Computed values

formula & space group & system & method & remark & result \\
\hline
monoclinic RbPaOCl$_{4}$ & No. 12 & - & HSE06 & - & calculated electronic band gap 4.50 eV \\
Ba3In2Sb4 & C2/c & - & r2SCAN+rVV10 & - & mean Ba Bader volume 30.9 Å³; mean In Bader volume 26.5 Å³; mean Sb Bader volume 49.1 Å³ \\
monoclinic ScTi$_{2}$Te$_{4}$ & No. 12 & - & r2SCAN+rVV10 & - & electric field gradient V$_{zz}$ at Sc -2.01 ×10²¹ V/m²; η$_{Q}$(Sc) 0.43; magnitude of the Sc quadrupole coupling constant 10.7 MHz; position of the highest-frequency peak in the scandium NQR spectrum 2.25 MHz; electric field gradient V$_{zz}$ at Ti -1.96 ×10²¹ V/m²; η$_{Q}$(Ti) 0.74 \\
SmPd3S4 & Pm-3n & - & r2SCAN & - & density of states at the Fermi level 0.43 per eV per atom \\
Zr2CoPd & C2/m & - & r2SCAN & - & elastic tensor component C$_{11}$ 240 GPa; elastic tensor component C$_{12}$ 91.5 GPa; elastic tensor component C$_{13}$ 107 GPa; elastic tensor component C$_{22}$ 187 GPa; elastic tensor component C$_{23}$ 103 GPa; elastic tensor component C$_{33}$ 230 GPa \\
orthorhombic Ag$_{3}$PTe$_{4}$ & No. 31 & - & r2SCAN+rVV10 shifted to the HSE06 gap & - & refractive index n along [100] at λ = 589 nm 3.58; refractive index n$_{b}$ at 589 nm 3.19; RI at 589 nm (along c) 3.08 \\
tetragonal RbAg$_{2}$PO$_{4}$ & No. 121 & - & r2SCAN & - & per-atom electron population of the occupied Rb(4p) states 6.0; barycentre of the filled part of the Rb 4p band referenced to the valence band edge E$_{v}$ -10.06 eV; per-atom electron population of the occupied Ag(4d) states 9.9; barycentre of the filled part of the Ag 4d band referenced to the valence band edge E$_{v}$ -2.16 eV; per-atom electron population of the occupied P(3p) states 1.1; barycentre of the filled part of the P 3p band referenced to the valence band edge E$_{v}$ -6.01 eV \\
YNiIn6 & P4/mmm & - & r2SCAN & - & CIELAB lightness L* 85; CIE 1976 a* coordinate 0.00; b* (CIELAB color) -1; metric chroma C*$_{ab}$ 1 \\
MgZnNiF6 & P-31c & - & r2SCAN+U & - & mean local plus induced spin moment per Ni atom 2 μ_B \\
tetragonal YAl$_{2}$Sn & No. 123 & - & r2SCAN & - & product of resistivity and electron mean free path along the least favourable axis 10.9 ×10⁻¹⁶ Ω m² \\
orthorhombic Ti$_{4}$Ru$_{3}$Al & No. 47 & - & r2SCAN & - & mean Ti Bader volume 9.8 Å³; mean Ru Bader volume 21.0 Å³; mean Al Bader volume 15.7 Å³ \\
orthorhombic ZnSiAsP & No. 24 & - & r2SCAN shifted to the HSE06 gap & - & refractive index n along [100] at λ = 589 nm 3.46; refractive index n$_{b}$ at 589 nm 3.45; RI at 589 nm (along c) 3.51 \\
orthorhombic Sc$_{5}$As$_{2}$Te$_{2}$ & No. 64 & - & r2SCAN & metallic, and in good metals electrons carry most of the heat & ratio of bulk to shear moduli (K/G) 1.71; speed of longitudinal sound waves 4.87 km/s; transverse speed of sound 2.79 km/s; average sound velocity 3.10 km/s; Debye temperature T$_{D}$ 330 K; amorphous limit of the lattice thermal conductivity 0.74 W/(m K) \\
tetragonal UCuAsN & No. 129 & - & r2SCAN & - & mean Bader effective charge Q$_{B}$ of U 2.16 e; mean Bader effective charge Q$_{B}$ of Cu 0.17 e; mean Bader effective charge Q$_{B}$ of As -0.88 e; mean Bader effective charge Q$_{B}$ of N -1.45 e \\
Fr2US3 & C2/m & - & r2SCAN+rVV10 & - & net spin moment 0.33 Bohr magnetons per atom \\
tetragonal Mg$_{14}$AgSn & No. 123 & - & r2SCAN & - & average imaginary part of the interband relative permittivity (800–2500 nm) 69 \\
trigonal BiMgIrO$_{6}$ & No. 163 & - & r2SCAN & - & calculated electronic band gap 0.36 eV \\
monoclinic C$_{5}$H$_{3}$NO$_{5}$ & No. 15 & - & r2SCAN & - & r2SCAN band gap without spin-orbit coupling 2.53 eV \\
tetragonal W$_{2}$Fe$_{5}$AlB$_{2}$ & No. 127 & - & r2SCAN & - & volume 10.4 Å3/atom \\
tetragonal ordered Mg$_{0.5}$Cd$_{0.5}$GeP$_{2}$ & No. 82 & - & r2SCAN & - & volume 22.2 Å3/atom \\
orthorhombic Fr$_{2}$NaAlP$_{2}$ & No. 72 & - & r2SCAN+SOC & - & spin splitting of the valence band 0.00 meV; k-linear spin-splitting coefficient of the valence band 0.00 eV Å; conduction-band spin splitting 0.00 meV; conduction-band spin-splitting coefficient α 0.00 eV Å \\
Sr4Sb2N & I4/mmm & - & r2SCAN+rVV10 & - & electric field gradient V$_{zz}$ at Sb -1.68 ×10²¹ V/m²; η$_{Q}$(Sb) 0.00; magnitude of the Sb quadrupole coupling constant 22.1 MHz; position of the highest-frequency peak in the antimony NQR spectrum 6.63 MHz; electric field gradient V$_{zz}$ at N 0.33 ×10²¹ V/m²; η$_{Q}$(N) 0.00 \\
V5Mo3 & Cmmm & - & r2SCAN & - & product of resistivity and electron mean free path along the least favourable axis 6.32 ×10⁻¹⁶ Ω m² \\
monoclinic SrBiSb & No. 11 & Mössbauer hyperfine parameters of 121Sb & r2SCAN+rVV10 & - & Sb isomer shift δ (vs. InSb) -1.15 mm/s; e²qQ for Sb 19.23 mm/s; electric field gradient V$_{zz}$ at Sb -43.9 ×10²¹ V/m²; η$_{Q}$(Sb) 0.01 \\
tetragonal Sr$_{2}$Ni$_{4}$InSn$_{3}$ & No. 115 & Mössbauer hyperfine parameters of 119Sn & r2SCAN & - & average Mössbauer isomer shift (IS) referenced to CaSnO$_{3}$ or SnO$_{2}$ 1.78 mm/s \\
rhombohedral Nb$_{2}$V$_{3}$W & No. 166 & - & r2SCAN & - & average imaginary part of the interband relative permittivity (800–2500 nm) 44 \\
monoclinic Ba$_{2}$CuWO$_{6}$ & No. 12 & - & r2SCAN & - & calculated E$_{g}$^dir 1.19 eV; calculated band gap including spin-orbit coupling 1.14 eV \\
YSnBi2 & P4/mmm & - & r2SCAN+rVV10 & - & mean Y Bader volume 17.9 Å³; mean Sn Bader volume 28.6 Å³; mean Bi Bader volume 34.4 Å³ \\
rhombohedral PdRhF$_{6}$ & No. 148 & - & r2SCAN & - & electron density-of-states effective mass 14 m_0; N$_{C}$ (300 K) 1.4e+21 cm⁻³; E(next same-spin CB) − E(lowest CB) 0.52 eV; effective mass of a hole (m*$_{h}$) 4.0 m_0; hole density-of-states effective mass 4.5 m_0; valence band effective density of states N$_{v}$ at room temperature 2.4e+20 cm⁻³ \\
BiAsSe3 & P21/m & - & HSE06 & - & calculated E$_{g}$^dir 1.19 eV; calculated band gap including spin-orbit coupling 0.66 eV; calculated direct band gap with SOC 1.00 eV \\
rhombohedral Ta$_{2}$GaC & No. 166 & - & r2SCAN & - & Fermi-level DOS including spin-orbit effects 0.47 per eV per atom \\
tetragonal FeCuAl$_{2}$ & No. 123 & - & r2SCAN & - & closest Cu–Al contact distance 2.54 Å; closest Fe–Al contact distance 2.54 Å \\